Computed values

A surface Zr atom (bonded to 6 O, and to Br of the adsorbate; 1.6 Å below the adsorbate-free surface's top heavy atom) beside intact adsorbed HBr on hydroxylated monoclinic ZrO2(-111) surface (4.5 bridging OH/nm²) (adsorbate coverage of 0.75 per nm²) was studied in r2SCAN+rVV10 (remark: at best metastable, as a reacted form is lower), where its min. Zr-O bond distance equals 2.00 Å, its longest Zr–O bond equals 2.32 Å and its distance from surface Zr to the bonded Br atom of the adsorbate equals 3.11 Å.